DFT results

Compound  Symmetry  Case  Method  Result
trigonal InY2N3  P-3m1, #164  same cell size and shape as Sc2InN3  PBE  mean NN distance 2.282 Å; average nearest-neighbor distance at the 6-coordinate Y site 2.304 Å
trigonal PbSiGe2  P3m1, #156  -  PBEsol  average DOS within approximately ±0.2 eV of the Fermi level 0.158 states/eV per atom
trigonal ZnSnO2  P3m1, #156  -  PBEsol  lowest zone-centre optic mode frequency (negative when imaginary) -30.46 cm^-1
ScGe2SbS5  P3m1  -  LDA  volume per atom 20.0 Å3/atom
tetragonal TiZr3S8  I-42m, #121  -  PBEsol  calculated Eg 0.56 eV
RhNiAl2  P4/mmm  at 4.5 GPa  PBE  lowest zone-centre optic mode frequency (negative when imaginary) 153.7 cm^-1
tetragonal YLaMgO4  I4mm, #107  P = 4 GPa  r²SCAN  calculated lowest direct band-gap energy E_dir 3.300 eV
tetragonal In5N2Sb3  I-4m2, #119  -0.8% (001) biaxial strain  PET-OMat-S (machine-learned potential)  E_strain 0.728 meV per atom; avg. in-plane stress (+ = tension) -0.536 GPa